The band of the Si-O stretch of OH bonded to Si (mixed with the bend of OH bonded to Si; the 3rd highest in wavenumber of 3 such; one mode per cell) at the reacting site after the step O-H* + O-Ru(C5H5)* → (O)2Ru* + CpH (earlier: RuCp2 binds at O-H and loses Cp as CpH) on amorphous SiO2 with 4.1 OH/nm² (1.5 nm² cell) was studied in r2SCAN+rVV10 (remark: not checked against measurements; one small patch, and a learned potential made the glass; the product may have lower forms), where its integrated IR absorption intensity per cell, polarised along the surface normal equals 1.4 km/mol.